Calculated properties

monoclinic HfO2 [P21/c], N on O's site next to Sn on Hf's site, charge +2, spin 1/2, on the O site with 3 Hf at a mean 2.08 Å, about C1 symmetry, nucleus: O with 1 N at 1.39 Å and 3 Hf at 2.25 to 2.28 Å, 1.39 Å from the atom with the most spin
functional: hybrid DFT (HSE06)
net p spin on the atom (in its PAW sphere): 0.081 electrons

theta-Al₂O₃, vacancy on the oxygen sublattice complexed with a magnesium-on-aluminum substitution, charge 0, spin 1/2, on the O site with 3 Al at a mean 1.83 Å and the Al site with 6 O at a mean 1.93 Å, about C1 symmetry, nucleus: O with 3 Al at 1.77 to 1.85 Å, 3.42 Å from the atom with the most spin
functional: hybrid DFT (HSE06)
remark: this charge is never the stable one
net p spin on the atom (in its PAW sphere): 0.012 electrons